First-principles data

Formula; Symmetry; Theory; r2SCAN electron-phonon coupling constant λ at a doping of 0.1 holes per atom; r2SCAN ωln for hole doping of 0.1 per atom [meV]; Tc (anisotropic, r2SCAN, 0.1 holes/atom) [K]; r2SCAN Tc for p-type doping of 0.1 holes per atom [K]
HgCu2GeTeS3; Cm; r²SCAN; 0.25; 11.9; 0.0; 0.0
Sr2Cu2ZrS5; C2/m; r²SCAN; 0.26; 14.2; 0.0; 0.0
In4CdAs4Se; R3m; r²SCAN; 0.31; 9.9; 0.0; 0.0
Cd4SeS3; Pmn21; r²SCAN; 0.18; 7.3; 0.0; 0.0
CuSeCN; R3m; r²SCAN; 0.20; 10.0; 0.0; 0.0
indium selenide (InSe); R3m; r²SCAN; 0.38; 8.2; 0.3; 0.2
SbAsTeSe2; R3m; r²SCAN; 0.91; 8.0; 5.7; 5.6
cadmium beryllium sulfide (Cd4BeS5); I-4; r²SCAN; 0.29; 14.1; 0.0; 0.0
CdSb-type ZnSb; -; r²SCAN; 0.55; 10.2; 1.8; 1.8
indium aluminum arsenide (In3AlAs4); P-43m; r²SCAN; 0.32; 12.3; 0.0; 0.0
Ba2ZnSb2; Ibam; r²SCAN; 0.16; 9.3; 0.0; 0.0
SnZnGeAsP; P1; r²SCAN; 0.30; 13.2; 0.0; 0.0
bismuth selenide (BiSe2); C2/m; r²SCAN; 0.75; 6.4; 3.1; 2.8
Hg2CuBSe4; I-4; r²SCAN; 0.50; 10.3; 1.2; 1.1
HgCu2GeSeS3; Cm; r²SCAN; 0.26; 12.5; 0.0; 0.0
wurtzite-stannite MgCu2SiSe4; -; r²SCAN; 0.35; 9.7; 0.2; 0.2
MgZn3Se4; I-42m; r²SCAN; 0.29; 10.8; 0.0; 0.0
YAgTe2; P-421m; r²SCAN; 0.51; 6.6; 0.9; 0.9